First-principles data

r2SCAN predicts that substitutional copper on the gold site in B2 CsAu (1/16 substitution) (remark: doubtful) has a substitutional energy of 1.78 eV.

PBEsol gives Zr2Pt2GeSi (R3m) a G_H of 66.30 GPa, a polycrystalline Young's modulus (Hill) of 175.2 GPa, a C11 of 259.0 GPa, a C12 of 120.2 GPa, a C13 of 110.7 GPa and a C33 of 269.0 GPa.